Simulation summary

crystal; symmetry; case; functional; remark; result
ordered GeSe0.25S0.75; P-1, #2; chromium replacing germanium (CrGe), ordered alloy, Wyckoff position 2i with 2 S and 1 Se neighbors at an average distance of 2.48 Å; HSE06 hybrid DFT; -; "shortest Cr–S bond length, q = -2 2.46 Å; displacement of Cr from the lattice site in charge state -2 0.86 Å"
monoclinic ZrO2; P21/c; Cl on O's site next to Mg on Zr's site, charge 0, spin 1/2, on the O site with 3 Zr at a mean 2.09 Å, about C1 symmetry, nucleus: Cl with 1 Mg at 2.34 Å, 3 Zr at 2.49 to 3.26 Å and 1 O at 2.50 Å, part of the defect, 2.5 Å from the atom with the most spin; r2SCAN on HSE06 geometries; this charge is never the stable one; "CQ(³⁵Cl) -16.1 MHz; Voronoi spin population of the atom 0.112 electrons"
amorphous indium-gallium oxide (3:1 In:Ga); -; O atom (bonded to 4 In at 2.15 to 2.36 Å), melt-quench model no. 7, without defects; r2SCAN meta-GGA; "such values missed their lab check; a learned potential made the glass"; "¹⁷O C_Q 2.33 MHz; ηQ 0.82"
I_ad on the Si-terminated NbSi2(10-12) slab already carrying 16.3 F adatoms per nm²; -; lateral cell area: 1.53 nm²; r2SCAN+rVV10//rev-vdW-DF2; "the same calculation in rev-vdW-DF2 missed its lab check on clean surfaces; the surface itself rearranges; the layer rearranges into a higher form than its reference, and a lower one may exist; the layer has a lower arrangement that the search missed; may include a further rebuilding of the surface"; "energy of adsorption (negative = exothermic) -1.46 eV; change in adsorption energy relative to the clean surface (positive = weaker binding) 1.43 eV"
the aqueous cleavage of the Si-Si bond of Si(OH)-Si at a corner of a ten-atom cage cut from silicon and capped with H, as on a (111) face (a cluster model of silicon) by HF with H3O⁺; -; 3 further explicit waters, etchant at 1 mol/L, its parts already together, an alternative to the lowest path found, associative path; PBE0-D3(BJ)/SMD//B3LYP-D4; this method missed its lab check; overall free-energy barrier ΔG‡ (25 °C, largest climb from the reactants or any earlier minimum) 118.2 kJ/mol
4H-silicon carbide; -; complex of a silicon-on-carbon antisite defect and vanadium replacing silicon, 4H polytype, charge 0, spin 1/2, on the quasi-cubic site of C and the quasi-cubic site of Si, about C1 symmetry, nucleus: V with 4 C at 1.90 to 2.40 Å and 2 Si at 2.28 to 2.61 Å, part of the defect and with the most spin; PBEsol on HSE06 geometries; not checked against measurements; quadrupole coupling constant e²qQ/h for ⁵¹V 3.32 MHz
fluorinated m-HfO2(-111) at a coverage of 18.3 F atoms nm⁻²; -; "surface Hf atom (bonded to 3 O and 4 F, and to O of the adsorbate; 2.2 Å below the adsorbate-free surface's top heavy atom) beside intact adsorbed W(CO)6, surface concentration Γ = 0.76 nm⁻²"; PBEsol ΔSCF on r2SCAN+rVV10 geometries; "its lab check passed, but had no case like this; the surface is metastable, as it has a lower form; a bond of the surface opens; less sure, as electrons probably drifted into a level that the hole pulls down; less sure for a transition metal in a compound"; hafnium 4f7/2 core-electron binding energy shift (ΔCEBE) from the same level in the substrate 0.92 eV
single Cl atom inserted into amorphous Ir45Ta55; -; one simulation cell, preferred (lowest-energy) site, with Ta at 2.41, 2.43, 2.44, 2.55, 2.67 Å; r2SCAN meta-GGA; "a most stable site has a host atom moved to another place, and a lower one may have been missed; a learned potential made the glass"; "Bader atomic charge q(Cl) -0.87 e; estimated partial volume per Cl atom 18.8 Å^3; maximum host-atom displacement d_max (found for iridium) 2.44 Å"
the reaction SiH2SiH2* → 2 SiH2* on Co/Si-terminated CoSi2(110); -; -; harmonic transition-state theory on rev-vdW-DF2; "this method missed its lab check on barriers; the saddle has no imaginary mode on a rigid slab; the barrier may be far too high, as the path may not begin at the reactant's lowest pose"; "log10(k1/s⁻¹), forward step, T = 200 °C 3.0; log10(k1/s⁻¹), forward step, T = 300 °C 4.8; log10(k1/s⁻¹), forward step, T = 400 °C 6.1; log10 of the reverse reaction rate per site in s⁻¹ at unit coverages and 300 °C 8.2"
gas-phase protonolysis TS for WCl5 + HBr → WBrCl4 + HCl; -; reaction path with 2S+1 = 2; ωB97X-D3(BJ); -; "d(W–Cl) of the breaking bond 2.49 Å; Mayer bond index of the breaking W···Cl bond 0.64; d(H–Br) of the breaking bond 1.65 Å; Mayer bond index of the breaking H···Br bond 0.54; length of the forming W–Br bond 2.68 Å; MBO of the forming W–Br bond 0.56"
wurtzite AlN; P63mc; Na on Al's site, net spin 1 μB at charge -1 and 0 μB at charge -2; HSE06 hybrid DFT; "the carrier changes its orbital on the way; such barriers missed their lab check, and real ones can be far lower"; activation barrier for capture of a hole at charge -2, Marcus model 0.43 eV
La2O3 (0001) (hexagonal, hydroxylated, 10.0 OH/nm²); -; "reaction O-H* + O-AlMeCl* → (O)2AlCl* + CH4 (later ligand exchange; following O-H* + AlMe2Cl → O-AlMeCl* + CH4; the grafted Al is bonded to one O and one OH of the surface), lateral cell area of 1.20 nm²"; r2SCAN+rVV10; not checked against measurements; "reaction energy to the separated products 0.52 eV; reaction energy to separated products at the most favourable site found -0.45 eV; ΔE(ads. products), pre-desorption reaction energy 0.96 eV"
LiF(100); -; ligand transfer F* + SiF3Cl → Cl* + SiF4, which hands Cl to a top Li atom (originally bonded to 5 F), 1.18 nm² cell; r2SCAN+rVV10; "this method missed its lab check on barriers; a lower path may exist"; "ΔE‡ relative to the adsorbed state 0.64 eV; ETS relative to the separated reactants 0.23 eV; ETS − E_products(ads) 0.80 eV; overall activation barrier including product desorption (maximum energy increase from any state to a subsequent one) 0.64 eV"
Ge on Zn's site with added H near the interface of amorphous HfO2 on amorphous InGaZn4O7; -; 1.7 Å into the amorphous InGaZn4O7 from interface 1; HISS; "one site in one model; not checked against measurements"; "hydrogen binding energy (positive when bound, relative to the free atom) for EF at the top of the valence band of amorphous InGaZn4O7 6.07 eV; energy gain on capture of a free H atom (positive if bound), Fermi level at the centre of the a-InGaZn4O7 gap 4.37 eV; Eb(H) at EF = EC of a-InGaZn4O7 (vs. free H atom, Eb > 0 means bound) 2.67 eV"
indium phosphide; -; interstitial carbon atom (C_i), lowest-energy structure on the migration pathway; HSE06 hybrid DFT; "a rival form or path lies close; the same calculation in r2SCAN missed its lab check"; "minimum principal component of the elastic dipole tensor, charge state +2, Fermi level at the valence band maximum (positive for expansion) 9.5 eV; second-largest principal value of the elastic dipole tensor Pij at q = +2 with the Fermi level at the valence band edge (positive sign for expansion) 10.7 eV; highest principal component of the elastic dipole tensor, P_max (charge state +2, Fermi level at the valence band maximum, positive for expansion of the host) 10.7 eV"
low-cristobalite SiO2(101) with 4.9 single silanol groups per square nanometre; -; "reaction O-SbCl2* + H2S → O-SbCl(SH)* + HCl (co-reactant's ligand exchange; following O-H* + SbCl3 → O-SbCl2* + HCl; the grafted Sb is bonded to one O of the surface), lateral cell area of 1.63 nm²"; r2SCAN+rVV10; -; "ΔE_ZPE of the intrinsic activation barrier (adsorbed state → TS) -0.03 eV; zero-point vibrational energy (ZPVE) correction to the TS energy, relative to the separated reactants 0.03 eV; ΔZPE_ads before reaction 0.06 eV; ZPE contribution to the overall reaction energy, with reactants and products both at infinite separation 0.00 eV"
amorphous indium-zinc oxide (1:2 In:Zn); -; Zn atom (bonded to 4 O at 1.92 to 2.07 Å) (the lower in coupling of 2 such), melt-quench model no. 4, without defects; HSE06 on r2SCAN geometries; "such values missed their lab check; a learned potential made the glass"; QCC C_Q for Zn-67 -23.4 MHz
aqueous-phase Si-C oxidation of Si(OH)2F-CH2SiH3 (cluster model of either SiC or SiCO) by H2O2; -; extra explicit H2O: 3, etchant: 1 mol/L, reaction type: multistep oxidation; LC-ωPBE-D3(BJ)/SMD//B3LYP-D4; this method missed its lab check; "reactant-complex free energy at 25 °C, referenced to the free reactants 25.1 kJ/mol; ΔG(separated reactants → intermediate adduct) at 25 °C 69.0 kJ/mol; G(TS2) − G(separated reactants), C–O forming, Si–C breaking, O–O breaking, H transfer, 25 °C 167.9 kJ/mol; Gibbs energy ΔG of the post-reactive complex relative to the reactants at infinite separation (25 °C) -289.5 kJ/mol"
wurtzite Al0.67Sc0.33N(0001) sandwiched between short-circuited Co(0001) electrodes; -; abrupt-interface single-domain model, film of 8 cation layers, zigzag-chain ordering of the minority cation, hcp Co coherently strained to the film; RPBE on r2SCAN+rVV10 geometries; "the same calculation in HSE06 missed its lab check; an electrode reconstructed"; "φBn at the interface where P points from the electrode into the film 1.27 eV; n-type Schottky barrier with polarisation pointing towards the interface 1.36 eV; hole injection barrier at the electrode from which the polarization points away 1.69 eV; depth of the valence-band maximum below the electrode Fermi level (P toward the interface) 1.61 eV"
reaction Ru(Cp)* → Ru(cyclo[CCHCHCHCH])* + H* on Ru(0001) precovered with 3.9 O per nm²; -; lateral cell area: 1.02 nm²; harmonic transition-state theory on rev-vdW-DF2; "this method missed its lab check on clean surfaces' barriers; an adsorbate's ring lies on the surface, and has nearly left its metal"; log10 of the reverse reaction rate per site in s⁻¹ at unit coverages and 300 °C 9.4
iridium monosilicide; Pnma, #62; structure type MnP, b < a < c, shear plane (100), shear direction [010], all other σij = 0; r2SCAN meta-GGA; -; shear-induced dilatation at 17.5% shear strain 3.4 %
TaN(001)–amorphous HfO2–TaN(001) junction with O added at an areal density of 4.8 nm⁻²; -; "N atom (bonded to 1 Ta at 1.90 Å and 2 Hf at 2.19 Å; 0.1 Å from the defect's centre; 1.9 Å into the amorphous HfO2 from the electrode's outer plane) at an O vacancy (2.0 Å into the amorphous HfO2 from the electrode's outer plane) in a stack"; PBEsol ΔSCF on r2SCAN geometries; "atoms' shifts narrowly missed their lab check; one small model of the interface; the stack has a lower, rebuilt form; includes a wider rearrangement of the stack; atoms move off their sites"; "N 1s core-electron binding energy (CEBE) from the Fermi level, with one-line calibration to experiment 396.56 eV; N 1s core-level shift (CLS) referenced to the mean binding energy within the electrode in the absence of the defect -1.74 eV; N 1s binding energy shift due to initial-state effects, relative to the line averaged over the electrode interior before the defect is introduced -1.81 eV; N 1s final-state shift vs. the mean peak position in the electrode interior in the absence of the defect 0.07 eV"
dinickel silicide; Pnma, #62; vacancy-mediated silver diffusion, Ni sublattice, paired with V_Ni, lattice parameters b < a < c; PBEsol on r2SCAN geometries; "not checked against measurements; activation energies built on it missed their lab check"; "Em along [010] 1.31 eV; upper bound on the migration barrier within the (001) plane 1.46 eV; upper bound on the migration barrier for three-dimensional diffusion 1.60 eV; energy of the highest solute–vacancy exchange transition state above the lowest-energy solute–vacancy pair 1.29 eV"
amorphous multicomponent oxide with In, Ga and Zn cations in a mole ratio of 3:1:1; -; "nearest metal to an H on metal at an O vacancy holding one H (charge -1; with two electrons trapped on metals)"; r2SCAN meta-GGA; "such values missed their lab check, which had only other elements; a learned potential made the glass; most sites may ionize in a larger cell; some sites include a lasting rearrangement of the glass; most sites are probably less stable than at charge +1"; "mean abs(C_Q) of ¹¹⁵In over 11 sites where the atom is In 285 MHz; smallest absolute ¹¹⁵In quadrupole coupling constant C_Q among 11 sites where the atom is In 154 MHz; max. absolute ¹¹⁵In QCC (C_Q, 11 In sites) 439 MHz; 1σ width of the distribution of indium-115 quadrupolar coupling (C_Q) magnitudes over 11 In sites 76 MHz; mean abs(C_Q) of ¹¹⁵In over 4 sites coordinated by 4 O and 1 H 339 MHz; mean abs(C_Q) of ¹¹⁵In over 6 sites coordinated by 5 O and 1 H 250 MHz"